r2SCAN run on RuSi (space group Pm-3m), free-standing 0.78 nm diameter [110] nanowire, 16 atoms per repeat, as Ru8Si8 finished: share of the bulk's bonds lost in the ideal cut (bonds of up to 3.03 Å) = 34 %, share of undercoordinated atoms in the ideal cut = 88 %
r2SCAN run on Ag (space group Fm-3m), free-standing 0.46 nm diameter [100] nanowire, 4 atoms per repeat finished: share of the bulk's bonds lost in the ideal cut (bonds of up to 3.48 Å) = 58 %, share of undercoordinated atoms in the ideal cut = 100 %
PBEsol run on Pt (space group Fm-3m), free-standing 0.44 nm diameter [111] nanowire, 7 atoms per repeat finished: share of the bulk's bonds lost in the ideal cut (bonds of up to 3.32 Å) = 57 %, share of undercoordinated atoms in the ideal cut = 100 %
r2SCAN run on W (space group Im3̄m), freestanding NW (wire axis ∥ [100], D = 1.27 nm), periodic cell containing 25 atoms finished: share of the bulk's bonds lost in the ideal cut (bonds of up to 3.3 Å) = 22 %, share of undercoordinated atoms in the ideal cut = 64 %
r2SCAN run on NiAl (space group Pm-3m), free-standing 1.29 nm diameter [100] nanowire, 32 atoms per repeat, as Al16Ni16 finished: share of the bulk's bonds lost in the ideal cut (bonds of up to 2.97 Å) = 19 %, share of undercoordinated atoms in the ideal cut = 62 %
r2SCAN run on IrSi (space group Pnma), freestanding NW (wire axis ∥ [010], D = 0.74 nm), 10 atoms/cell, cell formula Ir₅Si₅ finished: share of the bulk's bonds lost in the ideal cut (bonds of up to 2.89 Å) = 32 %, share of undercoordinated atoms in the ideal cut = 80 %
r2SCAN run on Mo (space group Im3̄m), freestanding NW (wire axis ∥ [100], D = 0.62 nm), periodic cell containing 6 atoms finished: share of the bulk's bonds lost in the ideal cut (bonds of up to 3.28 Å) = 43 %, share of undercoordinated atoms in the ideal cut = 100 %
r2SCAN run on TiAl (space group P4/mmm), freestanding NW (wire axis ∥ [001], D = 0.78 nm), indices of the four-atom cell, 12 atoms per repeat, as Al6Ti6 finished: share of the bulk's bonds lost in the ideal cut (bonds of up to 3.37 Å) = 36 %, share of undercoordinated atoms in the ideal cut = 100 %
r2SCAN run on CoSi (space group P2₁3), freestanding NW (wire axis ∥ [110], D = 0.81 nm), 30 atoms/cell, cell formula Co₁₅Si₁₅ finished: share of the bulk's bonds lost in the ideal cut (bonds of up to 2.75 Å) = 29 %, share of undercoordinated atoms in the ideal cut = 80 %
r2SCAN run on NiSi (space group Pnma), freestanding NW (wire axis ∥ [001], D = 1.07 nm), 42 atoms/cell, cell formula Ni₂₁Si₂₁ finished: share of the bulk's bonds lost in the ideal cut (bonds of up to 2.72 Å) = 22 %, share of undercoordinated atoms in the ideal cut = 62 %
r2SCAN run on TaAs (space group I4₁md), freestanding NW (wire axis ∥ [100], D = 1.24 nm), 24 atoms/cell, cell formula Ta₁₂As₁₂ finished: share of the bulk's bonds lost in the ideal cut (bonds of up to 3.13 Å) = 18 %, share of undercoordinated atoms in the ideal cut = 50 %
r2SCAN run on MoP (space group P6̄m2), freestanding NW (wire axis ∥ [101̄0], D = 0.81 nm), 20 atoms/cell, cell formula Mo₁₀P₁₀ finished: share of the bulk's bonds lost in the ideal cut (bonds of up to 2.94 Å) = 32 %, share of undercoordinated atoms in the ideal cut = 80 %